DFT results

- gaseous PHCl2, name: dichlorophosphine: ωB97M-V//ωB97X-D3(BJ) P 3p character of the excess-electron orbital in the relaxed anion 76 %, Cl 3p character of the excess-electron orbital in the relaxed anion 23 %, RMS orbital radius of the additional electron in the relaxed negative ion 1.8 Å
- gaseous PFBr2, name: dibromofluorophosphine: ωB97M-V//ωB97X-D3(BJ) P 3p character of the excess-electron orbital in the relaxed anion 71 %, Br 4p character of the excess-electron orbital in the relaxed anion 21 %, F 2p character of the excess-electron orbital in the relaxed anion 6 %, RMS orbital radius of the additional electron in the relaxed negative ion 1.8 Å